DFT results

- HgMgS2 (P3m1), neutral Hg_Mg defect, vs. pure elements, 36 atoms/cell: MACE-MPA-0 (machine-learned potential) formation energy 2.62 eV
- GaVC2(11-20) surface (P63mc), film thickness 4.9 Å: revPBE calculated band-gap energy 0.00 eV
- AIS(11-20) surface (P3m1), film thickness 8.2 Å: DFT-LDA IP 5.79 eV
- FeNbSe4 (Cm), sheet, 5 layers: PBE+D3(BJ) (remark: doubtful) average distance from each atom to its closest neighbor 2.439 Å, height difference Δz between the highest and lowest atoms 28.40 Å, mean interlayer d-spacing 6.249 Å